| Formula | Symmetry | Case | Theory | Remark | Result | experiment |
|---|---|---|---|---|---|---|
| tetragonal GaP | P4₂/mnm, No. 136 | - | HSE12s | - | calculated energy gap 1.9 eV | GaP (zinc blende, F-43m): band gap 2.26 eV (indirect) |
| orthorhombic Ag₃W₅ | Immm, No. 71 | - | PBEsol | - | heat of formation 0.6 eV/atom | - |
| orthorhombic BrOSc | Pmmn, No. 59 | nanosheet, thickness of 2 layers | SevenNet-l3i5+D3(BJ) (machine-learned potential) | - | cleavage energy Ecl 0.2 J m⁻² | - |
| rhombohedral As₄Ga₇P₃ | R3, No. 146 | Ga-site Hg (site 3 of 3), site fraction 1/14 | r2SCAN+rVV10 | doubtful: it includes the strain energy of another functional's geometry | energy of substitution 2.1 eV | - |
| monoclinic NaH₃N₂C₂O₃ | P2₁/m, No. 11 | O-site F (site 1 of 3), site fraction 1/12 | r2SCAN+D4 | - | total spin magnetic moment of the cell 1 μ_B; largest atomic spin magnetic moment 0.345 μ_B | - |
| monoclinic AlSbTi₄(110) surface | C2/m, No. 12 | 13.6 Å slab | HSE06 | - | electronic DOS in a window of about ±0.2 eV centered on the Fermi energy 0.684 states/eV per atom | - |
| orthorhombic Hf₄PdRh | Cmmm, No. 65 | - | PET-OMat-S (machine-learned potential) | - | lowest zone-center optical phonon frequency (negative if imaginary) 77.93 1/cm | - |
| monoclinic HfPt₂Se₈Ti | C2, No. 5 | nanosheet, 1-layer slab | HSE06+D3(BJ) | - | calculated smallest valence-to-conduction band gap at the same k-point 1.508 eV | - |
| Cs2NaFeH6 | P-3m1 | - | PET-OMat-S (machine-learned potential) | - | C44 5.69 GPa; ν_VRH 0.229; speed of sound (longitudinal, polycrystalline) 2.921 km s⁻¹; vt (polycrystal) 1.731 km s⁻¹; elastic Debye temperature θD 213.1 K | - |
| cubic MgPdZnZr(110) surface | F4̄3m, No. 216 | 4.6 Å slab | HISS | - | electronic DOS in a window of about ±0.2 eV centered on the Fermi energy 0.297 states/eV per atom | - |
| cuprite (Cu₂O) | - | Cu-site Sb, site fraction 1/16 | HSE06 | doubtful: it includes the strain energy of another functional's geometry | energy of substitution 1.6 eV | - |
| orthorhombic NbTa₃W₄ | Pmmm, No. 47 | Nb-site Sc, site fraction 1/4 | r2SCAN+rVV10 | - | electronic DOS in a window of about ±0.4 eV centered on the Fermi energy 0.786 states/eV per atom | - |
| tetragonal NbNiSi₂(100) surface | P4/nmm, No. 129 | 5.3 Å slab | PBEsol | - | magnetic moment 0.0 μB per atom | - |
| tetragonal Bi₄SY₅(110) surface | I4/m, No. 87 | 20.4 Å slab | HSEsol | - | calculated energy gap 0.0 eV | - |
| tetragonal AlCoIrPt(110) surface | P4mm, No. 99 | 3.9 Å slab | r2SCAN | - | E_surf 2.1 J m⁻² | - |
| orthorhombic MoPt₂Si₃ | Pmc2₁, No. 26 | - | r2SCAN+SOC | - | electronic DOS in a window of about ±0.4 eV centered on the Fermi energy 0.205 states/eV per atom | - |
| orthorhombic N₄Ti₂Zr | Cmcm, No. 63 | Ti-site Sb, site fraction 1/12 | HSE06 | - | electronic DOS in a window of about ±0.4 eV centered on the Fermi energy 0.050 states/eV per atom | - |
| MgO₃Si post-perovskite | Cmcm, No. 63 | Mg-site Ag, site fraction 1/12 | PBEsol+SOC | - | total spin magnetic moment of the cell 0.995 μ_B; largest atomic spin magnetic moment 0.408 μ_B; largest single-atom μ_orb (magnitude) 0.064 μ_B | - |
| CsCdInP2 | C2/m | - | r2SCAN | - | a-axis length 14.04 Å; unit cell dimension b 4.352 Å; unit cell dimension c 10.28 Å | - |
| LiMnAsO5 | P-1 | neutral As-on-Mn antisite (site 1 of 2), 32-atom cell, from the pure elements | mBEEF | doubtful: it includes the strain energy of another functional's geometry | E_f 2.1 eV | - |
| rhombohedral KNbO3 | R3m | As substituting for O, 1 in 21 | r2SCAN+D3(BJ)-ATM | - | calculated widest gap in the density of states around EF 0.689 eV; calculated energy gap between occupied and unoccupied states 0.689 eV | - |
| tetragonal As₂Ge₂HfZr | P4mm, No. 99 | As-site P (5-fold site), site fraction 1/8 | PET-OMat-S (machine-learned potential) | - | energy of substitution -0.1 eV | - |
| W2Se3Te | Pm | - | LDA | doubtful: it includes the strain energy of another functional's geometry | heat of formation -0.3 eV/atom | - |
| monoclinic LaO₃Sc | P2₁/m, No. 11 | neutral Sc-on-La antisite defect, 30-atom cell, μi = μi(pure element) | HSE06 | - | E_f 0.9 eV | - |
| orthorhombic Cu₂GeS₃ | Imm2, No. 44 | Ge-site Sn, site fraction 1/5 | PBEsol | - | energy of substitution 0.0 eV | - |
| orthorhombic CMo₂NTi₂(010) surface | Imm2, No. 44 | 8.4 Å slab | LDA | - | vacuum work function 4.1 eV | - |
| rhombohedral AgAu₂Zn₄(101̄1) surface | R3̄m, No. 166 | 3.7 Å slab | HSEsol | - | calculated energy gap 0.0 eV | - |
| tetragonal CoFeSn₄(100) surface | I422, No. 97 | 12.6 Å slab | r2SCAN | doubtful | E_surf 0.7 J m⁻² | - |
| RhNbO4 | P2/c | (001) surface, 10.2 Å film | PBEsol | - | E_surf 1.5 J m⁻² | - |
| La2Ta2O5Se2 | I4/mmm | (101) surface, 12.0 Å film | HSE06 | - | vacuum work function 2.1 eV | - |
| monoclinic Co₂Ni₅Pt₂ | C2/m, No. 12 | - | PBEsol+SOC | - | magnetic moment 0.8 μB per atom | - |
| orthorhombic Ba₅GaSi₂ | Fmmm, No. 69 | Ba-site La (13-fold site), site fraction 1/20 | PBEsol | - | energy of substitution -0.1 eV | - |